* ordered Sc0.5In0.5N in P3m1, #156, +0.75% biaxial strain parallel to (0001): PET-OMat-S+D3(BJ) (machine-learned potential) volume 15.0 Å³/atom